{"formula": "As2ClCu2F9", "sg": "#1", "case": "close pair", "xc": "r2SCAN+D3(BJ)", "remark": "not the ground state", "calculated widest band gap in the vicinity of the Fermi level [eV]": 1.953, "calculated E_gap (HOMO-LUMO) [eV]": 1.283}
{"formula": "HfZrSn2S8", "sg": "C2/m", "case": "neutral Zr-on-Sn antisite, 24-atom cell, from the pure elements", "xc": "optB88-vdW", "defect formation enthalpy ΔHf [eV]": -4.1}
{"formula": "(100) AuCd-type NbPt surface", "case": "4.6 Å film", "xc": "PET-OMat-S (machine-learned potential)", "specific surface energy [J/m^2]": 1.9}
{"formula": "HgSe2Te", "sg": "#12", "case": "2D form, 1 layer", "xc": "rVV10", "energy of cleavage [J/m^2]": 0.6}
{"formula": "BiLuO6Sr2", "sg": "#12", "case": "Hf-for-Lu substitution, 1 in 4", "xc": "r2SCAN", "a-axis lattice constant [Å]": 10.20, "lattice parameter b [Å]": 5.912, "length of lattice vector c [Å]": 5.937, "mean dopant-site bond length (CN = 6) [Å]": 2.085, "ΔV_atom/V_atom [%]": 0.200}
{"formula": "AgHfS4Y", "sg": "#74", "case": "neutral S antisite on the Hf site, 28-atom cell, from the pure elements", "xc": "LDA", "remark": "doubtful: it includes the strain energy of another functional's geometry", "defect formation enthalpy ΔHf [eV]": 6.7}
{"formula": "ordered Mo0.5W0.5PdPt", "sg": "#25", "xc": "r2SCAN", "mass density [g/cc]": 16.26, "average nearest-neighbor distance [Å]": 2.727, "a-axis lattice constant [Å]": 2.766, "lattice parameter b [Å]": 3.948, "length of lattice vector c [Å]": 16.51, "average bond length from Pt to its 12 closest atoms [Å]": 2.770}
{"formula": "KO2Tl", "sg": "#166", "case": "In-for-Tl substitution, 1 in 13", "xc": "HSE06", "remark": "doubtful: it includes the strain energy of another functional's geometry", "substitutional energy [eV]": -2.5}
{"formula": "Bi8O8S3Te", "sg": "#12", "xc": "PBEsol", "ΔEf [eV per atom]": -1.0}
{"formula": "ZnBi2F8", "sg": "C2/m", "xc": "WC", "electron band mass [m_0]": 1.13}
{"formula": "CeU3B3C5", "sg": "Pmm2", "xc": "HSE06", "remark": "doubtful: it includes the strain energy of another functional's geometry", "ΔE_mix vs. Pmm2 U4B3C5 and Pmm2 Ce4B3C5 [meV per atom]": 0.031}
{"formula": "AlCuIrZr", "sg": "#216", "xc": "OFR2", "mean density of states in a window of roughly ±0.4 eV centred on EF [states/eV per atom]": 0.604}
{"formula": "Ga8La2Ni", "sg": "#65", "xc": "r2SCAN", "mean density of states in a window of roughly ±0.4 eV centred on EF [states/eV per atom]": 0.409}
{"formula": "Ga2Ni5Pt", "sg": "#139", "case": "Co-for-Pt substitution, 1 in 4", "xc": "PBEsol", "mean density of states in a window of roughly ±0.4 eV centred on EF [states/eV per atom]": 0.999, "spin polarization near EF [%]": -31.64, "total magnetization of the cell [Bohr magnetons]": 7.223, "maximum atom-resolved spin moment [Bohr magnetons]": 1.292}
{"formula": "(001) La2O6SnSr surface", "sg": "#14", "case": "6.0 Å film", "xc": "HSE06", "average nearest-neighbor distance [Å]": 2.199, "slab thickness between the outermost nuclei [Å]": 4.869, "closest atom–atom distance [Å]": 1.932}
{"formula": "BiCa2Pd2", "sg": "#15", "xc": "MACE-MPA-0 (machine-learned potential)", "ΔEf [eV per atom]": -0.8}
{"formula": "Ba2ZnAl", "sg": "R3m", "case": "(11-20) surface, 8.9 Å film", "xc": "r2SCAN", "average nearest-neighbor distance [Å]": 2.959, "slab thickness between the outermost nuclei [Å]": 7.061, "closest atom–atom distance [Å]": 2.469}
{"formula": "(101) Au4PtSc5 surface", "sg": "#123", "case": "13.2 Å film", "xc": "MACE-MPA-0 (machine-learned potential)", "specific surface energy [J/m^2]": 1.2}
{"formula": "(010) Rh6Ti5V surface", "sg": "#71", "case": "10.3 Å film", "xc": "r2SCAN", "specific surface energy [J/m^2]": 2.4}
{"formula": "Cd4S4SeSn", "sg": "#160", "case": "neutral Cd antisite on the S site (site 1 of 4), 30-atom cell, from the pure elements", "xc": "TM", "remark": "doubtful: it includes the strain energy of another functional's geometry", "defect formation enthalpy ΔHf [eV]": 3.3}
{"formula": "IrMg3Pt2Y3", "sg": "#157", "case": "neutral N at an interstitial site, 27-atom cell, from the pure elements", "xc": "HSE06", "remark": "doubtful: it includes the strain energy of another functional's geometry", "defect formation enthalpy ΔHf [eV]": -1.1}
{"formula": "AuCu3", "sg": "#47", "case": "Li-for-Au substitution, 1 in 8", "xc": "r2SCAN", "mean density of states in a window of roughly ±0.4 eV centred on EF [states/eV per atom]": 0.279}
{"formula": "Mg2In9Sn", "sg": "P4/mmm", "case": "Ca substituting for Mg, 1 in 4", "xc": "r2SCAN", "substitutional energy [eV]": -1.2}
{"formula": "Zn7S6Se", "sg": "Imm2", "case": "neutral Zn vacancy (site 2 of 4), 28-atom cell, from the pure elements", "xc": "r2SCAN+D3(BJ)", "defect formation enthalpy ΔHf [eV]": 4.6}